Simulation summary

Q: What does r²SCAN give for F trapped at a vacancy of Si in NiSi2 (Fm-3m) (F next to 1 Si and 1 Ni)?
A: The F vibrational energy ħω (lowest of three modes, frozen host lattice) is 21 meV, the ħω_2 of F in the frozen host (ω_1 ≤ ω_2 ≤ ω_3) is 41 meV and the highest F vibrational frequency ħω in the rigid-lattice approximation is 63 meV.

Task: estimate the GGA-PBEsol result for rock-salt MgO:Zr,Li with 1 Zr_Mg and 2 Li_Mg in 16 formula units (clamped single-domain crystal at 0 K, lowest-energy atomic arrangement found, optimized at zero stress, space group Cm, referred to pseudocubic axes a ≤ b ≤ c) (remark: not checked against measurements; r2SCAN+rVV10 misses the rise in permittivity seen in real (Be,Mg)O films).
Answer: ΔD/(ε_0 ΔE) along b between E = ±1 MV/cm 12.8, ΔP_b from 0 to 1 MV/cm (E ∥ b) 1.05 μC/cm2 and W_st (1 MV/cm, E ∥ b) 0.52 J/cm³

Task: estimate the r²SCAN result for an O atom (bonded to 4 Zn; 3.47 Å from the defect) at an O vacancy (charge 0; the missing O was bonded to 1 Ga and 2 Zn; nearest metals Ga at 1.4 Å, Zn at 1.5 Å, Zn at 2.1 Å, Zn at 3.1 Å and In at 3.5 Å) in amorphous 2:1:3 indium-gallium-zinc oxide (remark: such values missed their lab check; a learned potential made the glass).
Answer: nuclear quadrupole coupling constant C_Q of ¹⁷O 3.25 MHz and asymmetry parameter η of the electric field gradient tensor 0.43

Task: estimate the RPBE//r2SCAN+rVV10 result for the reaction Zr* + 4 F* + 2 Htfac(g) → Zr vacancy + ZrF2(tfac)2(g) + 2 HF(g) (tfac = trifluoroacetylacetonate) at a top Zr atom (originally bonded to 6 F) on β-ZrF₄(100) surface (surface area of 1.54 nm² per cell) (remark: r2SCAN+rVV10 missed its lab check on which materials etch).
Answer: overall reaction energy, normalised to the number of atoms removed 1.09 eV

Task: estimate the harmonic transition-state theory on rev-vdW-DF2 result for the cleavage of CH₂OH* into HCHO* and H* on the Al/Cu-terminated (101) surface of θ-phase CuAl₂ (remark: this method missed its lab check on barriers).
Answer: decadic logarithm of the forward rate coefficient in s⁻¹ at 200 °C 8.0, decadic logarithm of the forward rate coefficient in s⁻¹ at 300 °C 8.8, decadic logarithm of the forward rate coefficient in s⁻¹ at 400 °C 9.4 and log10 of the reverse rate coefficient in s⁻¹ per surface site at 300 °C, for unit coverages of the reacting species 3.7

Q: What does PBEsol ΔSCF on r2SCAN+rVV10 geometries give for a C atom (in C4H10AlO; bonded to 3 H and Al) of the adsorbed product of the step O-H* + AlMe2(OiPr) → O-AlMe(OiPr)* + CH4 on chlorinated α-Al₂O₃(0001) slab with a terminal Cl density of 5.1 nm⁻² and a bridging OH density of 5.1 nm⁻² (θ = 0.73 nm⁻²) (remark: its lab check passed, but had no case like this; the product may have lower forms)?
A: The C 1s binding energy (referenced to the vacuum level of the adsorbate-free surface, calibrated to one measured line) is 289.60 eV.

Task: estimate the r²SCAN result for a Si dopant on a Zn site (Si_Zn) in sphalerite (zinc monosulfide).
Answer: Q_Bader(Si), q = +2 2.67 e and Q_Bader(Si), q = 0 1.25 e

Q: What does DLPNO-CCSD(T)/CBS//B3LYP-D4 plus ωB97M-V/SMD solvation give for the Si–Si cleavage step in silicon wet etching by aqueous HF with H₃O⁺ (cluster model SiH₂(OH)-SiH₃) (extra explicit H2O: 3, etchant: 1 mol/L, preassociated, mechanism: associative) (remark: this method missed its lab check)?
A: The activation free energy at 25 °C (largest rise from the reactants or any earlier minimum) is 115.2 kJ/mol and the log10 of the pseudo-first-order Eyring rate constant per bond in s⁻¹ at 25 °C and 1 mol/L preassociated etchant is -7.4.

Task: estimate the DD-RSH-CAM result for a Nb dopant on a Bi site (Nb_Bi) in BiSbTe₃ (P2/m) (ordered alloy).
Answer: shortest Nb–Te bond length, q = +2 2.77 angstrom, off-center displacement of Nb (charge state +2) 0.22 angstrom, shortest Nb–Te bond length, q = +1 2.80 angstrom, off-center displacement of Nb (charge state +1) 0.22 angstrom, shortest Nb–Te bond length, q = 0 2.84 angstrom and off-center displacement of Nb (charge state 0) 0.20 angstrom

Task: estimate the PBEsol on HSE06 geometries result for a N–S defect pair (N_As–S_As) in zinc-blende gallium monoarsenide (charge 0, spin 1/2, about Cs symmetry, nucleus: As with 4 Ga at 2.44 to 2.55 Å, 2.55 Å from the atom with the most spin, mean of 2 alike) (remark: this charge is never the stable one; probably depends on the cell's size).
Answer: quadrupole coupling constant e²qQ/h of ⁷⁵As 32.4 MHz and local spin population from Voronoi analysis 0.040 electrons

Q: What does ωB97M-V/SMD//B3LYP-D4 with 12 explicit outer waters plus a DLPNO-CCSD(T) correction found without them give for the aqueous-phase redox equilibrium [As(C₂O₄)(OH)₄]⁻ + 2 e⁻ + 2 H⁺ ⇌ [As(C₂O₄)(OH)₂]⁻ + 2 H₂O (ligand, in any protonation state: oxalate) (remark: the method's mean absolute error on like measurements is 0.08 V)?
A: The E° vs SHE is 0.66 V.

Q: What does LAK on r2SCAN geometries give for an O atom (bonded to 2 In, 1 Ga and 1 Zn; 3.31 Å from the defect) at interstitial H (charge +1; as a hydroxyl; nearest metals Ga at 2.4 Å, Ga at 2.7 Å, Ga at 2.7 Å, Ga at 3.4 Å and In at 3.5 Å) in amorphous 2:3:1 indium-gallium-zinc oxide (remark: such values missed their lab check; a learned potential made the glass)?
A: The nuclear quadrupole coupling constant C_Q of ¹⁷O is -3.50 MHz.

Q: What does r²SCAN give for an In atom (bonded to 6 O; 2.61 Å from the defect) at interstitial H (charge -1; as a hydroxyl; nearest metals Zn at 2.4 Å, In at 2.6 Å, In at 2.7 Å, Zn at 2.8 Å and In at 2.9 Å) in non-crystalline In-Zn oxide of metal composition In:Zn = 2:1 (remark: such values missed their lab check, which had only other elements; a learned potential made the glass; it may ionize in a larger cell; metals trap two of the electrons, and in HSE06 such forms are almost never as stable as charge +1; includes a lasting rearrangement of the glass)?
A: The ¹¹⁵In quadrupolar coupling constant C_Q is -154 MHz and the asymmetry parameter η of the electric field gradient tensor is 0.86.

Q: What does r2SCAN + harmonic transition-state theory give for interstitial Cl (Clᵢ) diffusion in niobium subnitride (P-31m) (ground state Cl_N with the N atom pushed out, slow axis [001]) (remark: not checked against measurements; the lowest interstitial has a host atom off its site, which may take a high barrier to reach; in the undisturbed crystal it would dissolve less, bind to vacancies more strongly and perhaps move faster; the small cell strains the saddle, raising its energy; most of the impurity would be trapped at vacancies, so a measured diffusivity would be lower; reaching this path from the most stable site may cost more)?
A: The log10 of the diffusion coefficient in m²/s at 100 °C is -42.9, the log10 of the diffusion coefficient in m²/s at 400 °C is -26.8, the log10 of the diffusion coefficient in m²/s at 800 °C is -19.3, the activation energy for diffusion from the Arrhenius slope at 400 °C is 2.68 eV and the log10 of the diffusion pre-exponential factor D_0 (m²/s) at 400 °C is -6.7.

Task: estimate the r²SCAN result for an In atom (with a share of the trapped electrons; neighbours O at 2.27, 2.31 and 2.37 Å; nearest metal Zn at 3.00 Å; 2.82 Å from the defect) at interstitial H (charge -1; as a hydroxyl; nearest metals Ga at 2.3 Å, Zn at 2.4 Å, Zn at 2.5 Å, Zn at 2.6 Å and In at 2.6 Å) in amorphous InGaZnO4 (cooled at 3 K/ps) (remark: a learned potential made the glass; it may ionize in a larger cell; metals trap two of the electrons, and in HSE06 such forms are almost never as stable as charge +1).
Answer: change in atomic-sphere s occupancy Δn_s (same atom, with the defect minus without) 0.32

Q: What does rev-vdW-DF2 give for H₂* dissociation to 2 H* on acac/Mo(321) at 2.4 acac/nm² (1.67 nm² cell, acac: acetylacetonate) (remark: this method missed its lab check on clean surfaces' barriers; the clean surface's cell may differ in width)?
A: The coverage-induced shift of the transition-state energy from its clean-surface value, both relative to the gas phase is 0.08 eV.